At the r2SCAN+U level, AgCuCrF6 (space group No. 15) (300 K) shows a wavenumber below which vibrational modes carry 50% of the heat current of 46 cm-1 and a wavenumber below which vibrational modes carry 90% of the heat current of 201 cm-1. At the r2SCAN+U level, Ni2PdF6 (space group No. 136) (300 K) shows a wavenumber below which vibrational modes carry 50% of the heat current of 76 cm-1 and a wavenumber below which vibrational modes carry 90% of the heat current of 174 cm-1. At the r2SCAN level, orthorhombic BeSiN2 (space group No. 33) (300 K) shows a wavenumber below which vibrational modes carry 50% of the heat current of 194 cm-1 and a wavenumber below which vibrational modes carry 90% of the heat current of 443 cm-1. At the r2SCAN level, LaYS3 (space group No. 62) (300 K) shows a wavenumber below which vibrational modes carry 50% of the heat current of 54 cm-1 and a wavenumber below which vibrational modes carry 90% of the heat current of 141 cm-1. At the r2SCAN level, CaPdPt2O6 (space group No. 65) (300 K) shows a wavenumber below which vibrational modes carry 50% of the heat current of 75 cm-1 and a wavenumber below which vibrational modes carry 90% of the heat current of 172 cm-1. According to r2SCAN, CaMg5S6 (space group C2/m) (at 300 K) has a wavenumber below which vibrational modes carry 50% of the heat current of 96 cm-1 and a wavenumber below which vibrational modes carry 90% of the heat current of 229 cm-1. At the r2SCAN level, KYW2O8 (space group C2/c) (at 300 K) shows a wavenumber below which vibrational modes carry 50% of the heat current of 55 cm-1 and a wavenumber below which vibrational modes carry 90% of the heat current of 306 cm-1. At the r2SCAN level, Y6Al2SiS14 (space group No. 143) (600 K) shows a wavenumber below which vibrational modes carry 50% of the heat current of 44 cm-1 and a wavenumber below which vibrational modes carry 90% of the heat current of 93 cm-1. At the r2SCAN+U level, GaCrSnO6 (space group No. 102) (600 K) shows a wavenumber below which vibrational modes carry 50% of the heat current of 91 cm-1 and a wavenumber below which vibrational modes carry 90% of the heat current of 264 cm-1. At the r2SCAN level, Ca3PtO6 (space group No. 148) (300 K) shows a wavenumber below which vibrational modes carry 50% of the heat current of 56 cm-1 and a wavenumber below which vibrational modes carry 90% of the heat current of 130 cm-1. At the r2SCAN level, Li5AlO4 (space group No. 59) (600 K) shows a wavenumber below which vibrational modes carry 50% of the heat current of 111 cm-1 and a wavenumber below which vibrational modes carry 90% of the heat current of 297 cm-1. According to r2SCAN+rVV10, WMoTe3Se (space group No. 187) (600 K) has a wavenumber below which vibrational modes carry 50% of the heat current of 56 cm-1 and a wavenumber below which vibrational modes carry 90% of the heat current of 95 cm-1.